At the PBEsol ΔSCF on r2SCAN+rVV10 geometries level, a surface Zr atom (bonded to 6 O, and to Cl of the adsorbate; 1.1 Å below the adsorbate-free surface's top heavy atom) beside the adsorbed product of the step O-H* + AlMe2Cl → O-AlMeCl* + CH4 on hydroxylated monoclinic ZrO2(001), with 7.5 bridging OH per nm² (coverage 0.93 per nm²) (remark: its lab check passed, but had no case like this; its calibration, in a metal, may not carry over; the product may have lower forms; less sure for a transition metal in a compound) shows a core-level Zr 3d5/2 binding energy (from the vacuum level of the adsorbate-free surface, calibrated to one measured line) of 186.25 eV.